DFT results

Within SCAN, PtCoO$_{2}$ (space group R$\bar{3}$m, no. 166) is found to have a density of states within about 0.4 eV of the Fermi level of 0.186 states/eV per atom.

Within HSE06, SnSb (tin antimonide) (space group Pmna, no. 53) ((2,2) superlattice) is found to have a density of states within about 0.4 eV of the Fermi level of 0.410 states/eV per atom.

FeCoZnSi (space group P4/mmm, no. 123) ((1,1) superlattice) was studied in r2SCAN, where its density of states within about 0.4 eV of the Fermi level equals 0.875 states/eV per atom.

MgZnO2 (space group P3m1) (3 + 3 superlattice) was studied in rigid-ion Morse (force field), where its volume equals 11.8 Å³ per atom.

Within PBEsol, Zr$_{2}$GaC (space group R3m, no. 160) is found to have an energy of formation of -0.78 eV per atom.

Within TASK, YZn$_{2}$Ga$_{2}$ (space group P4/nmm, no. 129) is found to have a density of states within about 0.4 eV of the Fermi level of 0.214 states/eV per atom.

Ni (space group Fm-3m) was studied in TM, where its net moment equals 0.67 μB per atom. In the lab, Ni (Fm-3m) shows a saturation moment per atom of 0.606 μB (extrapolated to 0 K).

Within HSE06+D3, a sheet of CaMgSbI (parallel bilayer, I-on-Ca stacking) is found to have an ionization potential of 5.58 eV.

Within MACE-MPA-0 (machine-learned potential), SrLiCuO$_{2}$ (space group Imma, no. 74) ((1,1) superlattice) is found to have an elastic Debye temperature of 370.5 K.

ordered AlAs$_{0.5}$P$_{0.5}$ (space group P$\bar{3}$m1, no. 164) ((2,2) superlattice) was studied in HSE06, where its density of states within about 0.4 eV of the Fermi level equals 0.153 states/eV per atom.

ZrGeO$_{4}$ (zirconium germanate) (space group I4$_{1}$/a, no. 88) was studied in r2SCAN, where its onset of strong absorption (10 per μm) equals 4.901 eV, its reflectance at 589 nm equals 13.36 %, its refractive index at 589 nm equals 2.152, its extinction coefficient at 589 nm equals 0.000, its refractive index at 193 nm equals 2.763 and its extinction coefficient at 193 nm equals 0.715.

SbGaSe$_{2}$Te (space group R3m, no. 160) was studied in r2SCAN+D3(BJ), where its volume equals 28.2 Å³ per atom.

HfInN$_{2}$ (space group P4/nmm, no. 129) ((2,2) superlattice) was studied in PBEsol, where its energy of formation equals -0.77 eV per atom.

Ba$_{3}$Ca$_{3}$S$_{5}$ (space group Cm, no. 8) ((1,1) superlattice) was studied in r2SCAN, where its density equals 3.438 g/cm³, its mean distance to the nearest neighbour equals 2.956 Å, its lattice constant a equals 7.407 Å, its lattice constant b equals 12.83 Å, its lattice constant c equals 7.461 Å and its β of the conventional cell equals 109.3 °.

Within r2SCAN, LaFeGe (space group P4/nmm, no. 129) is found to have an energy of formation of -0.34 eV per atom.

Within PBEsol, Rh$_{3}$Ni (space group Pm$\bar{3}$m, no. 221) is found to have an energy of formation of 0.06 eV per atom.

HfCoNiSi$_{3}$ (space group R3m, no. 160) was studied in PBEsol, where its energy of formation equals -0.58 eV per atom.

Within Stillinger-Weber (force field), ZnCd$_{5}$Se$_{2}$Te$_{4}$ (space group P3m1, no. 156) is found to have a volume of 30.9 Å³ per atom.

FeCo$_{4}$Pd$_{3}$ (space group I4/mmm, no. 139) was studied in MACE-MPA-0 (machine-learned potential), where its volume equals 13.0 Å³ per atom.

Al$_{2}$NbVO$_{8}$ (space group Pmma, no. 51) ((2,2) superlattice) was studied in HSE06, where its mean distance from Nb to its 4 nearest neighbours equals 1.836 Å.

Within PBEsol, Ba$_{2}$ZrNbO$_{6}$ (space group P4/mmm, no. 123) ((1,1) superlattice) is found to have a volume of 14.1 Å³ per atom.

A sheet of Ni$_{3}$GaTe$_{2}$ (bilayer, 180° twist, Te on top of Ga) was studied in rMS-RPBEl, where its density of states within about 0.2 eV of the Fermi level equals 0.584 states/eV per atom.

Within mTASK, a sheet of ordered GeSe$_{0.5}$Te$_{0.5}$ (bilayer, 180° twist, Se on top of Te) (remark: doubtful: the gap is so narrow that the bands may be crossed or inverted) is found to have a computed smallest direct gap of 0.387 eV.

α′-CoFe was studied in r2SCAN (remark: doubtful: it includes the strain energy of another functional's geometry), where its energy of formation equals -0.22 eV per atom.

Within r2SCAN-L, a sheet of GaAlSeS (two layers, parallel, Se over S) (remark: doubtful) is found to have an electron affinity of 3.29 eV.

CaCuAuSn2 (space group P2/m) (1 + 1 superlattice) was studied in PBEsol, where its volume equals 22.4 Å³ per atom.

MnFe2Ge (space group P4/mmm) was studied in PBEsol, where its lattice constant a equals 3.582 Å, its lattice constant c equals 3.611 Å, its density equals 8.572 g/cm³, its mean distance to the nearest neighbour equals 2.533 Å and its mean distance from Ge to its 12 nearest neighbours equals 2.540 Å.

Within r2SCAN, TaVIr$_{2}$ (space group P4/mmm, no. 123) ((4,4) superlattice) is found to have a density of 17.29 g/cm³, a mean distance to the nearest neighbour of 2.712 Å, a lattice constant a of 2.815 Å, a lattice constant c of 29.88 Å, a mean distance from V to its 12 nearest neighbours of 2.710 Å and a mean distance from Ta to its 12 nearest neighbours of 2.807 Å.

Within r2SCAN, SnSiC (space group I$\bar{4}$m2, no. 119) is found to have a computed band gap of 0.00 eV.

Within PBEsol, Fe$_{2}$CoNi$_{2}$Ir$_{7}$ (space group Cmmm, no. 65) ((1,1) superlattice) is found to have a net moment of 0.43 μB per atom.

Within LDA (VWN), a sheet of PbAt$_{2}$ is found to have a computed band gap of 1.90 eV.

Within r2SCAN+D3(BJ), 3R-niobium disulfide is found to have a density of 4.471 g/cm³, a mean distance to the nearest neighbour of 2.472 Å, a lattice constant a of 3.333 Å, a lattice constant c of 18.19 Å and a mean distance from S to its 3 nearest neighbours of 2.472 Å. Experimentally, it has a density of 4.4 g/cm³ (rhombohedral, 298 K) and a = 3.33, c = 17.91 Å (rhombohedral).